Within DFT (PBE), wurtzite GaSb (at a pressure of 0.5 GPa) is found to have a bulk modulus K of 47 GPa. Experimentally, GaSb (F-43m) at ambient pressure has a bulk modulus of 56.14 GPa (298 K, isothermal).